When MnO$_5$V$_2$ (Cmcm) is calculated with r2SCAN+U, the nearest neighbours (V–O) is 1.73 Å and the nearest neighbours (Mn–O) is 2.01 Å.

We ran r2SCAN+U on BaMn$_2$O$_4$ (P2$_1$/m) (at T = 600 K) and found that its median free path (heat carriers) is 4.0 nm, its median speed (heat carriers) is 3.0 km/s and its median lifetime (heat carriers) is 1.2 ps.

When Cr$_2$MnSe$_6$ (C2/m) (at T = 300 K) is calculated with r2SCAN+rVV10, the cubic forces at classical thermal displacements percent of harmonic is 19, the four phonon percent of heat carrying phonons scattering is 6 and the tunnelling percent of conductivity is 2.

We ran r2SCAN+rVV10 on As$_2$Ba$_2$Mg$_2$O (P6$_3$/mmc) and found that its vibrational free energy (50 K) is 35 meV/atom, its vibrational free energy (100 K) is 31 meV/atom, its vibrational free energy (200 K) is 12 meV/atom, its vibrational free energy (298 K) is -17 meV/atom, its vibrational free energy (600 K) is -149 meV/atom and its vibrational free energy (1000 K) is -382 meV/atom.

We ran r²SCAN on hexagonal perovskite Ba$_3$O$_9$Ru$_2$Tm and found that its highest phonon frequency is 796 cm-1, its mean phonon frequency is 296 cm-1, its Debye temperature of the mean phonon frequency is 568 K, its widest phonon gap is 58 cm-1, its zero point energy is 55.1 meV/atom and its isochoric specific heat at 298 K is 0.330 J/(g K).

We ran r2SCAN and r2SCAN+rVV10 on MoS$_2$Se$_4$W$_2$ (P3m1) (remark: signs depend on the cell's orientation) and found that its Pockels coefficient (r33) is 0.87 pm/V, its Pockels coefficient (r22) is 0.15 pm/V, its Pockels coefficient (r51) is -0.13 pm/V and its Pockels coefficient (r13) is -0.04 pm/V.

When AsHoSe (Pnma) is calculated with r²SCAN, the mean phonon frequency (Ho) is 107 cm-1, the mean phonon frequency (As) is 145 cm-1 and the mean phonon frequency (Se) is 156 cm-1.

We ran r2SCAN+U on F$_6$NiPt (P$\bar{3}$1c) (at T = 600 K) and found that its lattice thermal conductivity within one 100 nm grain (a) is 2.8 W/(m K), its lattice thermal conductivity within one 100 nm grain (b) is 2.8 W/(m K) and its lattice thermal conductivity within one 100 nm grain (c) is 4.0 W/(m K).

When AuBiNa$_2$ (Cmcm) is calculated with r2SCAN and r2SCAN+rVV10, the electronic permittivity is 18.2, the ionic permittivity is 7.91, the refractive index is 4.27, the birefringence is 2.369, the reflectance below the gap is 0.385 and the electronic polarisability is 21.1 Å³ per formula unit.

We ran HSE06 with spin–orbit coupling on Ag$_2$As$_2$BaSr (P$\bar{3}$m1) and found that its undoped conductivity over relaxation time (a, 300 K) is 3.3e-05 ×10¹⁸ per Ω m s, its undoped conductivity over relaxation time (a, 600 K) is 0.021 ×10¹⁸ per Ω m s, its undoped conductivity over relaxation time (a, 900 K) is 0.29 ×10¹⁸ per Ω m s, its undoped conductivity over relaxation time (c, 300 K) is 6e-06 ×10¹⁸ per Ω m s, its undoped conductivity over relaxation time (c, 600 K) is 0.0033 ×10¹⁸ per Ω m s and its undoped conductivity over relaxation time (c, 900 K) is 0.046 ×10¹⁸ per Ω m s.

When Li4NCl (R-3m) is calculated with r²SCAN, the isochoric specific heat at 298 K is 1.51 J/(g K).

When gamma-eucryptite (LiAlSiO4) (Pc) (at 300 K) is calculated with r²SCAN, the lattice thermal conductivity is 7.8 W/(m K), the isotopically pure lattice thermal conductivity is 7.9 W/(m K), the lattice thermal conductivity in 100 nm grains is 5.0 W/(m K), the lattice thermal diffusivity is 3.4 mm²/s, the isochoric heat capacity is 2.28 MJ/(m³ K) and the heat capacity weighted anharmonic linewidth percent of frequency is 1.5.

We ran r2SCAN+rVV10 on KAuSe2 (P4/mbm) and found that its mean on site force constant (K) is 28 N/m, its mean on site force constant (Au) is 210 N/m and its mean on site force constant (Se) is 117 N/m.

We ran HSE06 on free carriers (electrons) in trigonal Dy2O2CN2 (P-3m1) and found that its highest power factor over relaxation time (300 K) is 3.7 ×10¹⁰ W/(m K² s), its highest power factor over relaxation time (600 K) is 13 ×10¹⁰ W/(m K² s) and its highest power factor over relaxation time (900 K) is 26 ×10¹⁰ W/(m K² s).

When SrLa3V4O16 (P-4m2) is calculated with r²SCAN (remark: without LO-TO splitting), the top optical phonon is 881 cm⁻¹.

When FeInO$_6$Te (P4$_2$nm) (at T = 600 K) is calculated with r2SCAN+U, the lattice thermal conductivity within one 100 nm grain (a) is 5.0 W/(m K), the lattice thermal conductivity within one 100 nm grain (b) is 5.0 W/(m K) and the lattice thermal conductivity within one 100 nm grain (c) is 4.3 W/(m K).